First-principles data

formula	case	method	remark	BDE(0 K) [eV]
the gas-phase dissociation Cr(CO)5(SMe2) → Cr(CO)4(SMe2) + CO	-	r2SCAN-D4//ωB97X-D3(BJ)	not checked against measurements	1.73
the gas-phase dissociation MgCp(tBu) → MgCp + tBu	-	PBE0-D3(BJ)//ωB97X-D3(BJ)	not checked against measurements	1.89
the gas-phase dissociation C2F5CH2OH → CF3CF2CH2 + OH	parent molecule: 2,2,3,3,3-pentafluoro-1-propanol	CCSD(T)//ωB97X-D3(BJ)	not checked against measurements	3.98
gas-phase dissociation SeH(OSiMe3) → SeH + OSiMe3	-	CCSD(T)//ωB97X-D3(BJ)	not checked against measurements	2.74